rhombohedral Y3O3S [R-3, rhombohedral] by r2SCAN meta-GGA => bulk over shear modulus 1.85, longitudinal sound speed 6.40 km/s, transverse sound speed 3.59 km/s, mean sound speed 3.99 km/s, Debye temperature 460 K, minimum lattice thermal conductivity 1.1 W/(m K)
C8H20Br2CoO6 [P-1] by r²SCAN+rVV10 => bulk over shear modulus 1.63, longitudinal sound speed 3.64 km/s, transverse sound speed 2.12 km/s, mean sound speed 2.35 km/s, Debye temperature 332 K, minimum lattice thermal conductivity 0.99 W/(m K)
orthorhombic La-Ni-Ga compound La4Ni3Ga [Pmm2, orthorhombic] by r2SCAN meta-GGA (remark: metallic, and in good metals electrons carry most of the heat) => bulk over shear modulus 4.73, longitudinal sound speed 3.01 km/s, transverse sound speed 1.22 km/s, mean sound speed 1.39 km/s, Debye temperature 143 K, minimum lattice thermal conductivity 0.36 W/(m K)
monoclinic Mg-Pd-Ga compound MgPd8Ga2 [C2/m, monoclinic] by r2SCAN meta-GGA (remark: metallic, and in good metals electrons carry most of the heat) => bulk over shear modulus 3.72, longitudinal sound speed 4.50 km/s, transverse sound speed 2.00 km/s, mean sound speed 2.26 km/s, Debye temperature 273 K, minimum lattice thermal conductivity 0.78 W/(m K)
Na6Ge2S7 [C2/c] by r2SCAN meta-GGA => bulk over shear modulus 2.01, longitudinal sound speed 4.23 km/s, transverse sound speed 2.32 km/s, mean sound speed 2.58 km/s, Debye temperature 270 K, minimum lattice thermal conductivity 0.61 W/(m K)
orthorhombic Ti-V-Pd compound TiV2Pd [Ama2, orthorhombic] by r2SCAN meta-GGA (remark: metallic, and in good metals electrons carry most of the heat) => bulk over shear modulus 1.96, longitudinal sound speed 5.84 km/s, transverse sound speed 3.22 km/s, mean sound speed 3.59 km/s, Debye temperature 437 K, minimum lattice thermal conductivity 1.1 W/(m K)
La2Ni4ZnSi3 [P-4m2] by r2SCAN meta-GGA (remark: metallic, and in good metals electrons carry most of the heat) => bulk over shear modulus 2.76, longitudinal sound speed 5.24 km/s, transverse sound speed 2.59 km/s, mean sound speed 2.90 km/s, Debye temperature 341 K, minimum lattice thermal conductivity 0.90 W/(m K)
orthorhombic Ba-Pt-Al compound BaPtAl2 [Cmcm, orthorhombic] by r2SCAN meta-GGA (remark: metallic, and in good metals electrons carry most of the heat) => bulk over shear modulus 2.10, longitudinal sound speed 3.94 km/s, transverse sound speed 2.12 km/s, mean sound speed 2.37 km/s, Debye temperature 243 K, minimum lattice thermal conductivity 0.54 W/(m K)
AgMnIrO6 [P-31c] by r2SCAN meta-GGA (remark: metallic, and in good metals electrons carry most of the heat) => bulk over shear modulus 3.11, longitudinal sound speed 4.57 km/s, transverse sound speed 2.17 km/s, mean sound speed 2.44 km/s, Debye temperature 323 K, minimum lattice thermal conductivity 0.98 W/(m K)
Y4Rh2Zn5 [P2/m] by r2SCAN meta-GGA (remark: metallic, and in good metals electrons carry most of the heat) => bulk over shear modulus 3.07, longitudinal sound speed 3.98 km/s, transverse sound speed 1.90 km/s, mean sound speed 2.14 km/s, Debye temperature 231 K, minimum lattice thermal conductivity 0.57 W/(m K)
hexagonal Ba-Ca-Pd-In compound BaCaPd4In2 [P-6m2, hexagonal] by r2SCAN meta-GGA (remark: metallic, and in good metals electrons carry most of the heat) => bulk over shear modulus 2.20, longitudinal sound speed 3.38 km/s, transverse sound speed 1.80 km/s, mean sound speed 2.01 km/s, Debye temperature 210 K, minimum lattice thermal conductivity 0.48 W/(m K)
monoclinic Hf-Ti-Mn compound HfTi4Mn [C2/m, monoclinic] by r2SCAN meta-GGA (remark: metallic, and in good metals electrons carry most of the heat) => bulk over shear modulus 1.92, longitudinal sound speed 5.59 km/s, transverse sound speed 3.10 km/s, mean sound speed 3.45 km/s, Debye temperature 403 K, minimum lattice thermal conductivity 1.0 W/(m K)
tetragonal Mg-Ir-Al compound MgIr2Al [P4/mmm, tetragonal] by r2SCAN meta-GGA (remark: metallic, and in good metals electrons carry most of the heat) => bulk over shear modulus 1.70, longitudinal sound speed 5.33 km/s, transverse sound speed 3.06 km/s, mean sound speed 3.40 km/s, Debye temperature 421 K, minimum lattice thermal conductivity 1.1 W/(m K)
defect chalcopyrite CdAl2Te4 by r²SCAN+rVV10 => bulk over shear modulus 1.82, longitudinal sound speed 3.39 km/s, transverse sound speed 1.91 km/s, mean sound speed 2.12 km/s, Debye temperature 199 K, minimum lattice thermal conductivity 0.40 W/(m K)
tetragonal Y-Ru-In compound Y2RuIn [P4/mmm, tetragonal] by r2SCAN meta-GGA (remark: metallic, and in good metals electrons carry most of the heat) => bulk over shear modulus 2.11, longitudinal sound speed 4.34 km/s, transverse sound speed 2.34 km/s, mean sound speed 2.61 km/s, Debye temperature 272 K, minimum lattice thermal conductivity 0.62 W/(m K)
tetragonal Ti-Rh-Pt compound Ti2RhPt [P4/mmm, tetragonal] by r2SCAN meta-GGA (remark: metallic, and in good metals electrons carry most of the heat) => bulk over shear modulus 2.48, longitudinal sound speed 5.42 km/s, transverse sound speed 2.78 km/s, mean sound speed 3.11 km/s, Debye temperature 375 K, minimum lattice thermal conductivity 1.0 W/(m K)